First-principles data

[r2SCAN+rVV10] tetragonal ordered Mg0.5Zn0.5Se (space group P-4m2), interstitial Co (Co_i), ordered alloy (remark: a lower state may be missing): unpaired electrons (charge +2) = 3, unpaired electrons (charge +1) = 2, unpaired electrons (charge 0) = 1, local moment on the Co atom (charge +2, in its PAW sphere) = 2.37 μB, local moment on the Co atom (charge +1, in its PAW sphere) = 1.84 μB, local moment on the Co atom (charge 0, in its PAW sphere) = 1.26 μB
[r²SCAN] cubic ordered Ga0.875Al0.125As (space group F-43m), Ta at the Ga position (Ta_Ga), ordered-alloy cell, site 4a, As coordination number 4, mean interatomic distance to these As atoms 2.46 Å (remark: the spin is unsure): unpaired electrons (charge +2) = 0.0, unpaired electrons (charge +1) = 1, unpaired electrons (charge 0) = 2, local moment on the Ta atom (charge +1, in its PAW sphere) = 0.63 μB, local moment on the Ta atom (charge 0, in its PAW sphere) = 1.15 μB
[r²SCAN] ordered Hf0.5Zr0.5O2 (space group P-1), Cd at the Zr position (Cd_Zr), ordered alloy: unpaired electrons (charge -1) = 1, unpaired electrons (charge -2) = 0.0
[r²SCAN] macedonite (lead titanate), As at the O position (As_O), site 1b, first coordination shell 1 × Ti, average site–Ti distance 1.76 Å (remark: the spin is unsure): unpaired electrons (charge +7) = 0.0
[r²SCAN] rhombohedral barium titanate, interstitial Ag (Ag_i) (remark: the spin is unsure; a lower state may be missing): unpaired electrons (charge +3) = 0.0, unpaired electrons (charge +2) = 1, unpaired electrons (charge +1) = 0.0, local moment on the Ag atom (charge +2, in its PAW sphere) = 0.35 μB
[r²SCAN] Aurivillius-phase SrBi2Ta2O9 (space group Cmc21), interstitial Ag (remark: the spin is unsure; a lower state may be missing): unpaired electrons (charge +3) = 0.0, unpaired electrons (charge +2) = 1, unpaired electrons (charge +1) = 0.0, local moment on the Ag atom (charge +2, in its PAW sphere) = 0.34 μB
[r²SCAN] ferroelectric LiNbO3 (space group R3c), Fe on Nb's site: unpaired electrons (charge +4) = 3, unpaired electrons (charge +3) = 4, unpaired electrons (charge 0) = 3, unpaired electrons (charge -2) = 5, unpaired electrons (charge -3) = 4, local moment on the Fe atom (charge +4, in its PAW sphere) = 2.48 μB
[r2SCAN+rVV10] rhombohedral bismuth selenide, Ag at the Bi position (Ag_Bi) (remark: the spin is unsure): unpaired electrons (charge -1) = 1, unpaired electrons (charge -2) = 0.0, local moment on the Ag atom (charge -1, in its PAW sphere) = 0.17 μB